Simulation summary

formula, case, functional, remark, log10 of the first-order rate constant in s⁻¹ for barrier crossing from the adsorbed state at 300 °C, log10 of the first-order rate constant in s⁻¹ for barrier crossing from the adsorbed state at 400 °C
α-cristobalite SiO2(101) with 4.9 single silanols per nm², "reaction Zn-O-H* + ZnEt2 → Zn-O-ZnEt* + C2H6 (next cycle's ligand exchange; following O-H* + ZnMe2 → O-ZnMe* + CH4 and then O-ZnMe* + H2O → O-Zn(OH)* + CH4; the grafted Zn is bonded to one O and one OH of the surface), 1.63 nm² cell", transition-state theory on rev-vdW-DF2//r2SCAN+rVV10, r2SCAN+rVV10 missed its lab check on barriers; a barrierless path may exist; the reference surface relaxed to a lower form, 4.3, 5.5